Simulation summary

wurtzite AlN (P63mc), Ga on Al's site next to Li on Al's site, charge 0, spin 1, about Cs symmetry, nucleus: Ga with 4 N at 1.92 to 1.95 Å, part of the defect, 3.17 Å from the atom with the most spin / DFT-HSE06 (remark: the isotropic part lacks core polarization) / principal ⁶⁹Ga hyperfine value (smallest in size) -46.3 MHz / principal ⁶⁹Ga hyperfine value (middle in size) -47.5 MHz / principal ⁶⁹Ga hyperfine value (largest in size) -49.1 MHz
non-crystalline In-Ga oxide of metal composition In:Ga = 1:5, Ga atom (bonded to 4 O at 1.83 to 1.91 Å), non-defective cell, melt-quench realization 4 / LAK on r²SCAN geometries (remark: such values missed their lab check; a learned potential made the glass) / quadrupole coupling C_Q of ⁷¹Ga -18.3 MHz
Ti(CH₃)Cl₃* + H* -> TiCl₃* + CH₄* on Si/Ti-terminated C54 TiSi₂ (131) (lattice parameters a < b < c) / r²SCAN+rVV10//rev-vdW-DF2 (remark: the same calculation in rev-vdW-DF2 missed its lab check) / activation barrier from the separately adsorbed reactants 0.78 eV
gaseous V(NtBu)H3⁻, doublet, anion of: (tert-butylimido)trihydridovanadium / ωB97X-D3(BJ) / largest H-V-N angle 115 degrees
monoclinic ZrO2 (P21/c), Cl on O's site next to a vacancy of O, charge 0, spin 1/2, on the O site with 3 Zr at a mean 2.09 Å and the O site with 3 Zr at a mean 2.09 Å, about C1 symmetry, nucleus: Zr with 7 O at 2.07 to 2.27 Å, 3.09 Å from the atom with the most spin / r²SCAN on HSE06 geometries / net spin on the atom (in its Voronoi cell) 0.180 electrons
Sn at the coincidence interface of Rh(111) with Ti-terminated TiN(111), one solute atom per 1.00 nm², matched at 16:13 surface cells, rotated by 13.9°, TiN strained by -0.4% and -0.4% / RPBE (remark: the same calculation in r2SCAN missed its lab check; an idealized interface, with no sites tried inside the TiN; the conductor would break within itself first) / Rice-Wang change in the work of separation per solute atom (negative if embrittling) (solute on the Rh fracture surface) -1.08 eV
bare monoclinic HfO2(001), surface Hf atom (bonded to 4 O, and to C and F of the adsorbate; 0.8 Å below the adsorbate-free surface's top heavy atom) beside intact adsorbed hexafluorobutadiene, coverage 0.95 per nm² / HSE06 ΔSCF on r²SCAN+rVV10 geometries (remark: its lab check passed, but had no case like this; the surface is metastable, as it has a lower form; at best metastable, as a reacted form is lower; a bond of the surface opens; less sure for a transition metal in a compound) / core-level Hf 4f7/2 binding-energy shift (relative to the substrate's own line) -0.12 eV
Ir atom inserted into amorphous Hf₂Si₂O₅N₂, charge +1, Fermi level at the gap centre, ⟨lowest-energy site⟩ averaged over the simulation cells / DFT-r2SCAN (remark: not checked against measurements; a learned potential made the glass) / solution energy (against bulk Ir) 2.93 eV / solution energy (against a free Ir atom) -4.17 eV